{"formula": "RhPt3", "sg": "R-3m", "case": "(11-20) surface, 4.1 Å film", "xc": "HSE", "remark": "doubtful: it includes the strain energy of another functional's geometry", "E_surf [J/m2]": 2.18}
{"formula": "(100)-oriented PdCu3 surface", "sg": "I4/mmm, No. 139", "case": "9.2 Å slab", "xc": "TM", "remark": "doubtful: it includes the strain energy of another functional's geometry", "E_surf [J/m2]": 2.06}